PBEsol predicts that magnesium indium selenide [I$\bar{4}$2m, #121] has a lowest q = 0 optical phonon frequency ν$_{opt}$ (minus sign if imaginary) of 62.76 cm⁻¹.
PBEsol predicts that RuSn$_{3}$Sr [I4mm, #107] has a lowest q = 0 optical phonon frequency ν$_{opt}$ (minus sign if imaginary) of 62.03 cm⁻¹.
PBEsol gives Co$_{2}$Cu$_{3}$NiSn$_{6}$ [R$\bar{3}$, #148] (at 12 GPa) a lowest q = 0 optical phonon frequency ν$_{opt}$ (minus sign if imaginary) of 81.65 cm⁻¹.
r²SCAN gives Cd$_{3}$S$_{2}$SnTe$_{2}$ [P3m1, #156] (at 6 GPa) a lowest q = 0 optical phonon frequency ν$_{opt}$ (minus sign if imaginary) of -37.80 cm⁻¹.
MACE-MPA-0 (machine-learned potential) gives Cd$_{2}$Cu [P4/mmm, #123] a lowest q = 0 optical phonon frequency ν$_{opt}$ (minus sign if imaginary) of 40.10 cm⁻¹.
PBEsol predicts that ruthenium(III) oxide [Immm, #71] has a lowest q = 0 optical phonon frequency ν$_{opt}$ (minus sign if imaginary) of -125.9 cm⁻¹.
r²SCAN predicts that Ir4P4Te3S [R3] (+1.5% biaxial strain in the (0001) plane) has a lowest q = 0 optical phonon frequency ν$_{opt}$ (minus sign if imaginary) of 99.95 cm⁻¹.
r²SCAN gives FeNi$_{10}$Pt [C2/m, #12] (-1.6% uniaxial strain along [010]) a lowest q = 0 optical phonon frequency ν$_{opt}$ (minus sign if imaginary) of 108.7 cm⁻¹.
MACE-MPA-0 (machine-learned potential) predicts that CGe$_{2}$Si$_{5}$ [P3m1, #156] has a lowest q = 0 optical phonon frequency ν$_{opt}$ (minus sign if imaginary) of 73.43 cm⁻¹.
rVV10 gives Ga2AlTe3 [C2/m] (+1.2% uniaxial strain along [010]) a lowest q = 0 optical phonon frequency ν$_{opt}$ (minus sign if imaginary) of 40.02 cm⁻¹.
SevenNet-0 (machine-learned potential) predicts that LaCu2InO4 [P-3m1] (-1.5% biaxial strain in the (0001) plane) has a lowest q = 0 optical phonon frequency ν$_{opt}$ (minus sign if imaginary) of 27.90 cm⁻¹.
PBEsol predicts that AgHgLiS$_{4}$Si [I$\bar{4}$, #82] has a lowest q = 0 optical phonon frequency ν$_{opt}$ (minus sign if imaginary) of 35.06 cm⁻¹, a relative permittivity ε$_{r}$ (electronic contribution, averaged over directions) of 6.665 and a directionally averaged long-wavelength refractive index of 2.582.
PBEsol predicts that cubic manganese hexafluorozirconate (remark: doubtful: two programs disagree under PBEsol) has a lowest q = 0 optical phonon frequency ν$_{opt}$ (minus sign if imaginary) of 17.62 cm⁻¹.
r²SCAN gives P$_{4}$SSc$_{4}$Zn [R3m, #160] a lowest q = 0 optical phonon frequency ν$_{opt}$ (minus sign if imaginary) of 29.10 cm⁻¹.
r²SCAN+rVV10 predicts that lead(II) oxide [Pnma, #62] (-3% biaxial strain in the (100) plane) has a lowest q = 0 optical phonon frequency ν$_{opt}$ (minus sign if imaginary) of 16.04 cm⁻¹.
PBEsol predicts that Ta3Nb [Cmcm] has a lowest q = 0 optical phonon frequency ν$_{opt}$ (minus sign if imaginary) of 86.88 cm⁻¹, an electron-phonon coupling strength λ of 1.014 and an electron mean free path at room temperature of 2.987 nm.